First-principles data

Task: estimate the PET-OMat-S (machine-learned potential) result for ordered Si0.5Ge2.5N4 (Pm, monoclinic) (uniaxially strained by +1.5% along [001]).
Answer: lowest optical phonon at the zone centre (negative if imaginary) 114.6 cm⁻¹

Task: estimate the SevenNet-l3i5 (machine-learned potential) result for hcp gold (P63/mmc, hexagonal) ((11-20)-plane biaxial strain: -0.5%).
Answer: lowest optical phonon at the zone centre (negative if imaginary) 30.05 cm⁻¹

Q: What does DFT (LDA) give for a sheet of VTeSe?
A: The lowest optical phonon at the zone centre (negative if imaginary) is 106.8 cm⁻¹.

Task: estimate the MACE-MPA-0 (machine-learned potential) result for In2GaAlO6 (R3).
Answer: lowest optical phonon at the zone centre (negative if imaginary) 131.3 cm⁻¹

Q: What does PET-OMat-S (machine-learned potential) give for TiVO4 (I-4m2, tetragonal)?
A: The lowest optical phonon at the zone centre (negative if imaginary) is 83.81 cm⁻¹.

Q: What does PBE+D3(BJ) give for niobium oxydiiodide (NbOI2) (C2, monoclinic) (uniaxially strained by -2% along [001])?
A: The lowest optical phonon at the zone centre (negative if imaginary) is 53.16 cm⁻¹.

Task: estimate the DFT (PBE) result for hexagonal WC (P-6m2) (-3% biaxial strain in the (0001) plane).
Answer: lowest optical phonon at the zone centre (negative if imaginary) 604.9 cm⁻¹

Task: estimate the MACE-MPA-0 (machine-learned potential) result for Pt2Fe3 (Immm, orthorhombic).
Answer: lowest optical phonon at the zone centre (negative if imaginary) 75.24 cm⁻¹

Task: estimate the Stillinger-Weber (force field) result for Cd6S3SeTe2 (P3m1, trigonal).
Answer: lowest optical phonon at the zone centre (negative if imaginary) 32.17 cm⁻¹

Q: What does SevenNet-l3i5 (machine-learned potential) give for CuPO2 (P4mm, tetragonal)?
A: The lowest optical phonon at the zone centre (negative if imaginary) is -728.5 cm⁻¹.

Task: estimate the DFT (LDA) result for rhombohedral elemental antimony (R-3m, rhombohedral).
Answer: lowest optical phonon at the zone centre (negative if imaginary) 91.87 cm⁻¹

Task: estimate the DFT (PBE) result for hcp copper (P63/mmc, hexagonal) (uniaxial strain ∥ [11-20]: +3%, transverse dimensions constant).
Answer: lowest optical phonon at the zone centre (negative if imaginary) 101.2 cm⁻¹